Computed values

Formula & Symmetry & Case & Method & Remark & Theoretical band gap [eV] & measured \\
\hline
BaCaNb2O6 & P4/mmm & - & AM05 & - & 0.00 & - \\
Bi$_6$Se$_2$Te$_7$ & C2/m & - & hybrid DFT (HSE06) & - & 0.90 & - \\
copper(I) gallium oxide & Cmc2$_1$ & pressurized to 5 GPa & DFT (LDA) & - & 0.00 & CuGaO2 (delafossite) at ambient pressure: optical gap = 3.6 eV (direct absorption edge) \\
InAlAsSb & Pm & +0.75% [100] uniaxial strain & DFT (r2SCAN) & doubtful: the gap is so narrow that the bands may be crossed or inverted & 0.07 & - \\
La$_2$Pd$_2$GaAs & Imm2 & - & optB88-vdW & - & 0.00 & - \\
Pb$_6$S$_5$Se & P$\bar{3}$m1 & (0001) plane strained biaxially by +3% & DFT (r2SCAN) & - & 0.49 & - \\
Y$_2$ScGaN$_4$ & R$\bar{3}$m & -4.5% [1$\bar{1}$00] uniaxial strain & hybrid DFT (HSE06) & - & 1.51 & - \\
RbLiH2 & P4/mmm & - & TPSS & - & 2.19 & - \\
Cd$_2$HgS$_2$Se & P3m1 & - & hybrid DFT (HSE06) & - & 0.86 & - \\
Co$_6$PtNi & P4/mmm & - & DFT-PBEsol & - & 0.00 & - \\
WMoTe$_4$ & P$\bar{6}$m2 & pressurized to 4 GPa & GW (G0W0 from PBEsol) & - & 0.76 & - \\
BAlN$_2$ & C2 & - & HSE06@PBE & - & 4.03 & - \\